r²SCAN run on C14 HfAl2 (P63/mmc) finished: formation energy per atom = -0.51 eV per atom
r2SCAN+rVV10 run on Cd8Te7Se (F-43m, cubic) finished: formation energy per atom = -0.54 eV per atom